Simulation summary

r2SCAN+rVV10 gives the band of the O-H stretch of weakly hydrogen-bonded OH bonded to two Al (the higher in wavenumber of 2 such; 2 modes per cell) at the reacting site after the step Ru(chd)(CO)3 → Ru(chd)(CO)2* + CO (chd = 1,3-cyclohexadiene) on hydroxylated α-Al2O3(0001), with 15.3 bridging OH per nm² (1.4 nm² cell) (remark: such values missed their lab check in r2SCAN+rVV10; the product may have lower forms; rough for a hydrogen-bonded group) an anharmonic wavenumber (Morse estimate) of 3672 cm-1.
r2SCAN+rVV10 gives the band of the symmetric N-H stretch of weakly hydrogen-bonded NH2 bonded to Si (one mode per cell) at the reacting site before the step N-HfCl(NH2)2* + NH3 → N-Hf(NH2)3* + HCl (earlier: HfCl4 binds at N-H and loses Cl as HCl, then NH3 replaces the grafted group's Cl with NH2, releasing HCl (twice)) on β-Si3N4(0001) with 6.0 NH2 and 6.0 NH per nm² (1.5 nm² cell) (remark: such values missed their lab check in r2SCAN+rVV10; rough for a hydrogen-bonded group) an anharmonic wavenumber (Morse estimate) of 3337 cm-1.